Relaxed structures from a DFT study of Sn on C's site at the Lomer edge dislocation in C (Fd-3m)

They can include metastable forms and reference structures, such as a clean host or a free molecule. Learned potentials proposed many of the starting structures, and made any amorphous part.

The defect in the dipole's cell (C559Sn), relaxed in r2SCAN:
560
Lattice="12.608 -12.6352 -1.2587 12.6073 12.6352 1.2585 0 0 10.0687" pbc="T T T"
C 12.633 -11.27 -0.001
C 13.992 -10.379 -0.001
C 11.505 -10.331 -0.001
C 12.91 -7.665 -0.001
C 15.447 -7.689 -0.001
C 7.974 -7.551 -0.001
C 10.435 -7.631 -0.001
C 11.687 -6.756 -0.001
C 14.19 -6.771 -0.001
C 16.752 -6.785 -0.001
C 6.722 -6.722 -0.001
C 9.227 -6.732 -0.001
C 5.48 -4.224 -0.001
C 7.964 -4.223 -0.001
C 10.401 -4.125 -0.001
C 12.865 -4.07 -0.001
C 15.409 -4.04 -0.001
C 18.016 -3.983 -0.002
C 20.644 -3.983 -0.002
C 6.722 -3.427 -0.001
C 4.308 -3.298 -0.001
C 9.135 -3.298 -0.001
C 11.558 -3.185 -0.001
C 14.061 -3.15 -0.001
C 16.643 -3.102 -0.003
C 22.016 -3.102 -0.003
C 19.33 -3.016 -0.002
C 5.923 -0.844 -0.001
C 7.521 -0.844 -0.001
C 0.99 -0.471 -0.002
C 3.498 -0.542 -0.001
C 9.945 -0.542 -0.001
C 12.454 -0.471 -0.002
C 14.979 -0.43 -0.005
C 17.594 -0.371 -0.031
C 21.065 -0.371 -0.031
C 23.68 -0.43 -0.005
C 12.48 -12.158 1.259
C 14.07 -9.483 1.258
C 11.57 -9.439 1.26
C 12.872 -8.56 1.26
C 15.414 -8.601 1.258
C 10.404 -8.5 1.261
C 6.722 -5.887 1.263
C 9.229 -5.881 1.262
C 11.687 -5.872 1.258
C 14.19 -5.864 1.258
C 16.752 -5.858 1.258
C 19.33 -5.854 1.258
C 5.466 -5.057 1.26
C 7.978 -5.057 1.26
C 10.439 -4.993 1.258
C 12.908 -4.966 1.258
C 15.443 -4.951 1.258
C 18.033 -4.913 1.258
C 6.722 -2.619 1.258
C 4.376 -2.432 1.258
C 9.067 -2.432 1.258
C 11.466 -2.294 1.258
C 13.974 -2.256 1.258
C 16.577 -2.201 1.258
C 22.082 -2.201 1.258
C 19.33 -2.098 1.258
C 5.636 -1.67 1.258
C 7.807 -1.67 1.258
C 3.316 -1.429 1.258
C 10.128 -1.429 1.258
C 12.599 -1.357 1.258
C 15.129 -1.311 1.258
C 23.529 -1.311 1.258
C 17.767 -1.219 1.258
C 20.891 -1.219 1.258
C 5.171 1.192 1.258
C 8.273 1.192 1.258
C 2.543 1.314 1.258
C 10.9 1.314 1.258
C 13.419 1.366 1.258
C 15.852 1.44 1.258
C 18.043 1.409 1.258
C 20.615 1.409 1.258
C 22.807 1.44 1.258
C 6.721 2.074 1.258
C 3.979 2.186 1.258
C 9.464 2.186 1.258
C 12.059 2.257 1.258
C 14.547 2.304 1.258
C 16.939 2.403 1.258
C 21.72 2.404 1.258
Sn 19.329 2.742 1.258
C 5.427 4.903 1.258
C 8.016 4.903 1.258
C 10.605 4.946 1.258
C 13.141 4.97 1.258
C 15.616 5.005 1.258
C 18.077 5.084 1.258
C 6.722 5.843 1.258
C 9.299 5.85 1.258
C 11.861 5.864 1.258
C 14.364 5.879 1.258
C 16.824 5.903 1.258
C 15.65 8.51 1.258
C 10.642 8.595 1.257
C 13.186 8.565 1.258
C 14.493 9.45 1.258
C 11.99 9.485 1.257
C 12.613 -11.271 2.517
C 13.984 -10.378 2.517
C 11.476 -10.333 2.519
C 12.913 -7.663 2.518
C 15.447 -7.689 2.517
C 10.443 -7.623 2.522
C 11.692 -6.754 2.518
C 14.192 -6.771 2.517
C 16.753 -6.785 2.517
C 6.722 -6.704 2.535
C 9.247 -6.705 2.54
C 5.479 -4.22 2.518
C 7.965 -4.22 2.518
C 10.402 -4.123 2.517
C 12.865 -4.069 2.516
C 15.409 -4.04 2.517
C 18.016 -3.983 2.517
C 20.643 -3.983 2.517
C 6.722 -3.425 2.517
C 4.308 -3.296 2.517
C 9.136 -3.296 2.517
C 11.559 -3.184 2.516
C 14.061 -3.15 2.517
C 16.643 -3.102 2.518
C 22.016 -3.102 2.518
C 19.33 -3.016 2.518
C 5.923 -0.843 2.516
C 7.521 -0.843 2.516
C 0.989 -0.47 2.517
C 3.498 -0.541 2.517
C 9.945 -0.541 2.516
C 12.454 -0.47 2.517
C 14.979 -0.43 2.52
C 17.594 -0.371 2.547
C 21.065 -0.371 2.547
C 23.679 -0.43 2.52
C 5.001 0.316 2.516
C 8.442 0.316 2.516
C 2.398 0.429 2.517
C 11.045 0.429 2.517
C 13.571 0.477 2.517
C 16.066 0.544 2.525
C 22.593 0.544 2.525
C 18.498 0.782 2.535
C 20.161 0.783 2.535
C 6.722 2.998 2.517
C 4.044 3.09 2.517
C 9.4 3.09 2.517
C 11.981 3.152 2.517
C 14.481 3.196 2.518
C 16.912 3.305 2.532
C 21.747 3.305 2.532
C 5.41 3.97 2.517
C 8.033 3.97 2.517
C 10.637 4.035 2.517
C 13.179 4.075 2.518
C 15.647 4.135 2.519
C 9.299 6.777 2.516
C 11.861 6.771 2.517
C 14.364 6.763 2.517
C 16.822 6.754 2.521
C 15.612 7.642 2.516
C 8.018 7.722 2.516
C 10.608 7.684 2.516
C 13.143 7.669 2.516
C 14.585 10.342 2.516
C 12.077 10.38 2.516
C 13.452 11.278 2.516
C 8.013 -7.511 2.557
C 18.058 4.294 2.592
C 20.6 4.294 2.592
C 19.329 3.622 2.85
C 12.469 -12.159 3.776
C 14.068 -9.483 3.775
C 11.564 -9.44 3.776
C 12.87 -8.561 3.776
C 15.414 -8.601 3.775
C 10.404 -8.498 3.778
C 6.722 -5.876 3.783
C 9.239 -5.867 3.786
C 11.691 -5.869 3.777
C 14.191 -5.864 3.776
C 16.752 -5.858 3.775
C 19.33 -5.854 3.775
C 5.463 -5.048 3.78
C 7.98 -5.048 3.78
C 10.445 -4.984 3.781
C 12.91 -4.965 3.776
C 15.444 -4.951 3.776
C 18.033 -4.914 3.776
C 6.722 -2.616 3.775
C 4.375 -2.429 3.775
C 9.068 -2.429 3.775
C 11.467 -2.292 3.775
C 13.974 -2.257 3.777
C 16.573 -2.206 3.784
C 22.086 -2.206 3.784
C 19.33 -2.101 3.782
C 5.636 -1.667 3.775
C 7.807 -1.667 3.775
C 3.314 -1.427 3.775
C 10.129 -1.427 3.775
C 12.601 -1.356 3.775
C 15.13 -1.314 3.778
C 23.529 -1.314 3.778
C 17.76 -1.226 3.79
C 20.899 -1.226 3.79
C 5.168 1.192 3.775
C 8.275 1.192 3.775
C 2.536 1.313 3.775
C 10.907 1.313 3.775
C 13.439 1.364 3.776
C 15.909 1.433 3.779
C 22.749 1.433 3.779
C 18.24 1.666 3.787
C 20.419 1.667 3.787
C 6.721 2.075 3.775
C 3.977 2.187 3.775
C 9.467 2.187 3.775
C 12.067 2.258 3.776
C 14.575 2.302 3.777
C 16.979 2.434 3.783
C 21.68 2.434 3.783
C 5.427 4.903 3.775
C 8.016 4.903 3.775
C 10.604 4.946 3.775
C 13.138 4.972 3.776
C 15.608 5.012 3.781
C 18.038 5.124 3.816
C 6.722 5.843 3.775
C 9.298 5.85 3.775
C 11.859 5.864 3.776
C 14.359 5.881 3.777
C 16.804 5.93 3.798
C 15.649 8.512 3.776
C 10.642 8.595 3.776
C 13.185 8.566 3.775
C 11.99 9.485 3.775
C 14.492 9.451 3.775
C 19.329 2.63 3.873
C 12.609 -11.272 5.034
C 13.982 -10.378 5.034
C 11.473 -10.335 5.034
C 12.911 -7.664 5.034
C 15.447 -7.689 5.034
C 7.984 -7.55 5.034
C 10.441 -7.625 5.034
C 11.691 -6.754 5.034
C 14.191 -6.772 5.034
C 16.752 -6.786 5.034
C 6.722 -6.72 5.034
C 9.233 -6.723 5.034
C 5.478 -4.213 5.034
C 7.966 -4.213 5.034
C 10.407 -4.115 5.034
C 12.867 -4.068 5.034
C 15.409 -4.041 5.036
C 18.015 -3.983 5.036
C 20.644 -3.983 5.036
C 6.722 -3.42 5.034
C 4.306 -3.291 5.034
C 9.138 -3.291 5.034
C 11.562 -3.18 5.034
C 14.062 -3.15 5.035
C 16.641 -3.103 5.037
C 22.018 -3.103 5.037
C 19.33 -3.015 5.036
C 5.922 -0.842 5.034
C 7.521 -0.842 5.034
C 0.983 -0.47 5.034
C 3.495 -0.541 5.034
C 9.948 -0.541 5.034
C 12.46 -0.47 5.034
C 14.992 -0.428 5.035
C 23.666 -0.428 5.035
C 17.601 -0.327 5.037
C 21.058 -0.328 5.037
C 4.999 0.316 5.034
C 8.444 0.316 5.034
C 2.394 0.429 5.034
C 11.05 0.43 5.034
C 13.582 0.476 5.034
C 16.093 0.543 5.035
C 22.565 0.543 5.035
C 18.525 0.833 5.038
C 20.134 0.833 5.038
C 6.722 2.998 5.034
C 4.043 3.09 5.034
C 9.4 3.09 5.034
C 11.984 3.152 5.034
C 14.487 3.195 5.035
C 16.912 3.308 5.039
C 21.747 3.308 5.039
C 5.41 3.97 5.034
C 8.033 3.97 5.034
C 10.637 4.034 5.034
C 13.181 4.074 5.034
C 15.647 4.137 5.036
C 9.299 6.777 5.034
C 11.86 6.771 5.034
C 14.36 6.766 5.035
C 16.812 6.769 5.044
C 8.018 7.722 5.035
C 10.607 7.684 5.034
C 13.141 7.67 5.034
C 15.606 7.651 5.039
C 14.584 10.344 5.034
C 12.077 10.379 5.035
C 13.45 11.279 5.034
C 19.329 3.436 5.088
C 18.079 4.244 5.051
C 20.58 4.244 5.051
C 12.469 -12.159 6.292
C 14.068 -9.484 6.292
C 11.564 -9.44 6.291
C 12.87 -8.561 6.291
C 15.414 -8.601 6.292
C 10.404 -8.498 6.29
C 6.722 -5.876 6.284
C 9.239 -5.867 6.282
C 11.69 -5.869 6.291
C 14.19 -5.865 6.292
C 16.752 -5.859 6.292
C 19.33 -5.855 6.292
C 5.463 -5.048 6.287
C 7.98 -5.048 6.287
C 10.445 -4.984 6.287
C 12.909 -4.965 6.292
C 15.442 -4.953 6.292
C 18.033 -4.915 6.292
C 6.722 -2.616 6.293
C 4.375 -2.429 6.293
C 9.069 -2.429 6.293
C 11.468 -2.291 6.293
C 13.976 -2.255 6.292
C 16.577 -2.195 6.292
C 22.082 -2.195 6.292
C 19.33 -2.089 6.292
C 5.636 -1.667 6.293
C 7.808 -1.667 6.293
C 3.314 -1.427 6.293
C 10.13 -1.427 6.293
C 12.603 -1.356 6.293
C 15.134 -1.313 6.292
C 23.524 -1.313 6.292
C 17.767 -1.2 6.292
C 20.892 -1.2 6.292
C 5.168 1.192 6.292
C 8.276 1.192 6.292
C 2.535 1.313 6.292
C 10.909 1.313 6.292
C 13.442 1.363 6.292
C 15.916 1.432 6.292
C 22.743 1.432 6.292
C 18.241 1.668 6.292
C 20.418 1.668 6.292
C 6.721 2.075 6.292
C 3.976 2.187 6.292
C 9.467 2.187 6.292
C 12.069 2.257 6.292
C 14.578 2.301 6.292
C 16.979 2.436 6.292
C 21.679 2.436 6.292
C 19.329 2.624 6.292
C 5.427 4.902 6.292
C 8.016 4.902 6.292
C 10.604 4.946 6.292
C 13.14 4.971 6.292
C 15.611 5.01 6.292
C 18.067 5.085 6.292
C 6.722 5.842 6.292
C 9.299 5.849 6.292
C 11.86 5.863 6.292
C 14.36 5.882 6.292
C 16.818 5.912 6.292
C 15.644 8.52 6.292
C 10.643 8.594 6.295
C 13.184 8.567 6.293
C 11.989 9.485 6.293
C 14.489 9.455 6.292
C 12.613 -11.271 7.55
C 11.476 -10.333 7.549
C 12.913 -7.664 7.55
C 10.443 -7.623 7.545
C 8.013 -7.511 7.51
C 11.692 -6.754 7.549
C 6.722 -6.704 7.533
C 9.247 -6.705 7.528
C 5.479 -4.22 7.549
C 7.965 -4.22 7.549
C 10.402 -4.123 7.55
C 15.408 -4.042 7.548
C 18.015 -3.983 7.549
C 20.644 -3.983 7.549
C 14.061 -3.151 7.55
C 16.641 -3.103 7.547
C 22.018 -3.103 7.547
C 19.33 -3.015 7.548
C 14.992 -0.428 7.55
C 23.666 -0.428 7.55
C 17.601 -0.327 7.548
C 21.058 -0.327 7.548
C 16.093 0.543 7.549
C 22.565 0.543 7.549
C 18.525 0.833 7.547
C 20.134 0.833 7.547
C 14.487 3.195 7.55
C 16.912 3.308 7.545
C 21.747 3.308 7.545
C 19.329 3.436 7.496
C 13.181 4.074 7.55
C 15.647 4.137 7.548
C 18.079 4.244 7.534
C 20.58 4.244 7.534
C 14.361 6.766 7.549
C 16.812 6.768 7.54
C 15.606 7.651 7.545
C 13.984 -10.378 7.55
C 15.447 -7.689 7.55
C 14.191 -6.772 7.55
C 16.752 -6.786 7.551
C 12.865 -4.07 7.55
C 6.722 -3.425 7.55
C 4.308 -3.296 7.551
C 9.136 -3.296 7.551
C 11.559 -3.185 7.551
C 5.922 -0.842 7.551
C 7.521 -0.842 7.551
C 0.983 -0.47 7.551
C 3.495 -0.541 7.551
C 9.948 -0.541 7.551
C 12.461 -0.47 7.551
C 5 0.316 7.551
C 8.444 0.316 7.551
C 2.394 0.429 7.551
C 11.05 0.429 7.551
C 13.582 0.476 7.55
C 6.722 2.998 7.551
C 4.043 3.09 7.551
C 9.401 3.09 7.551
C 11.984 3.152 7.55
C 5.41 3.97 7.551
C 8.033 3.97 7.551
C 10.637 4.034 7.551
C 9.299 6.776 7.551
C 11.861 6.77 7.551
C 8.018 7.72 7.551
C 10.609 7.682 7.551
C 13.141 7.67 7.55
C 14.582 10.344 7.551
C 12.075 10.38 7.551
C 13.448 11.279 7.551
C 19.329 2.63 8.711
C 12.48 -12.159 8.808
C 14.07 -9.483 8.809
C 11.57 -9.439 8.807
C 12.872 -8.56 8.808
C 15.414 -8.601 8.809
C 10.404 -8.5 8.806
C 6.722 -5.887 8.804
C 9.229 -5.881 8.805
C 11.687 -5.872 8.809
C 14.189 -5.864 8.809
C 16.752 -5.858 8.809
C 19.33 -5.854 8.809
C 5.466 -5.057 8.808
C 7.978 -5.057 8.808
C 10.439 -4.993 8.81
C 12.908 -4.966 8.809
C 15.443 -4.951 8.809
C 18.033 -4.914 8.809
C 6.722 -2.619 8.809
C 4.376 -2.432 8.809
C 9.068 -2.432 8.809
C 11.466 -2.294 8.809
C 13.973 -2.257 8.808
C 16.573 -2.206 8.801
C 22.086 -2.206 8.801
C 19.33 -2.101 8.803
C 5.636 -1.67 8.809
C 7.807 -1.67 8.809
C 3.315 -1.429 8.809
C 10.128 -1.429 8.809
C 12.6 -1.358 8.809
C 15.129 -1.315 8.806
C 23.529 -1.315 8.806
C 17.76 -1.226 8.794
C 20.899 -1.226 8.794
C 5.169 1.192 8.809
C 8.275 1.192 8.809
C 2.536 1.313 8.809
C 10.907 1.313 8.809
C 13.439 1.364 8.808
C 15.909 1.433 8.806
C 22.749 1.433 8.805
C 18.24 1.666 8.797
C 20.419 1.667 8.797
C 6.721 2.075 8.809
C 3.976 2.187 8.809
C 9.466 2.187 8.809
C 12.067 2.257 8.809
C 14.575 2.302 8.807
C 16.979 2.434 8.801
C 21.68 2.434 8.801
C 5.427 4.902 8.809
C 8.016 4.902 8.809
C 10.604 4.946 8.809
C 13.138 4.971 8.808
C 15.608 5.012 8.803
C 18.038 5.124 8.768
C 6.722 5.842 8.809
C 9.299 5.849 8.809
C 11.86 5.863 8.809
C 14.359 5.881 8.808
C 16.804 5.93 8.786
C 15.649 8.512 8.808
C 10.643 8.593 8.807
C 13.186 8.565 8.809
C 11.99 9.484 8.809
C 14.492 9.451 8.81
C 19.329 3.622 9.734
C 18.498 0.782 10.05
C 20.161 0.783 10.05
C 18.058 4.294 9.992
C 20.6 4.294 9.992
C 5.001 0.315 10.068
C 8.442 0.315 10.068
C 2.398 0.429 10.068
C 11.045 0.429 10.068
C 13.571 0.477 10.067
C 16.065 0.543 10.059
C 22.593 0.544 10.059
C 6.722 2.998 10.068
C 4.043 3.09 10.068
C 9.4 3.09 10.068
C 11.981 3.152 10.067
C 14.481 3.196 10.066
C 16.912 3.305 10.052
C 21.747 3.305 10.052
C 5.41 3.97 10.068
C 8.033 3.97 10.068
C 10.637 4.034 10.068
C 13.18 4.075 10.066
C 15.647 4.135 10.065
C 9.299 6.777 10.068
C 11.862 6.771 10.068
C 14.364 6.763 10.068
C 16.822 6.754 10.064
C 15.612 7.642 10.068
C 8.018 7.722 10.067
C 10.608 7.684 10.067
C 13.143 7.669 10.068
C 14.585 10.341 10.068
C 12.078 10.378 10.066
C 13.451 11.277 10.067
